Within PBEsol on HSE06 geometries, the complex formed by an Y atom occupying a Hf lattice site and a Ti atom occupying a Hf lattice site in ferroelectric orthorhombic hafnium oxide (charge 0, spin 1/2, about C1 symmetry, nucleus: Y with 7 O at 2.14 to 2.55 Å, part of the defect, 4.67 Å from the atom with the most spin) (remark: hardly checked against measurements for such a metal; a lower, rearranged state exists; the electron may be partly the host's own; the isotropic part lacks core polarization) is found to have an A_iso(⁸⁹Y) of -0.67 MHz and a ⁸⁹Y dipolar hyperfine coupling constant T (A∥ = A_iso + 2T) of -1.09 MHz. A Zr atom occupying an Y lattice site in cubic yttrium oxide (charge 0, spin 1/2, on the Y site with 6 O at a mean 2.28 Å, about C3 symmetry, nucleus: Y with 6 O at 2.25 to 2.33 Å, 3.52 Å from the atom with the most spin, mean of 3 alike) was studied in HSE06 (remark: hardly checked against measurements for such a metal; the isotropic part lacks core polarization), where its A_iso(⁸⁹Y) equals -4.15 MHz and its ⁸⁹Y dipolar hyperfine coupling constant T (A∥ = A_iso + 2T) equals 0.11 MHz. Within DD-PBE0 on HSE06 geometries, an Y atom occupying a Hf lattice site in ordered Hf0.5Zr0.5O2 (space group Pc) (polar orthorhombic phase, Hf and Zr in alternate (001) planes, charge 0, spin 1/2, about C1 symmetry, nucleus: Y with 7 O at 2.15 to 2.43 Å, part of the defect, 4.66 Å from the atom with the most spin) (remark: a lower, rearranged state exists; the defect's images may have set the spin's place; the isotropic part lacks core polarization) is found to have an A_iso(⁸⁹Y) of -2.78 MHz and a ⁸⁹Y dipolar hyperfine coupling constant T (A∥ = A_iso + 2T) of -1.50 MHz. Within HSE06, the complex formed by an Y atom occupying a Ti lattice site and an Al atom occupying a Ti lattice site in anatase (titanium dioxide) (charge -1, spin 1/2, about Cs symmetry, nucleus: Y with 6 O at 2.12 to 2.34 Å, part of the defect, 2.34 Å from the atom with the most spin) (remark: this charge is never the stable one; the isotropic part lacks core polarization) is found to have an A_iso(⁸⁹Y) of 5.03 MHz and a ⁸⁹Y dipolar hyperfine coupling constant T (A∥ = A_iso + 2T) of -0.51 MHz.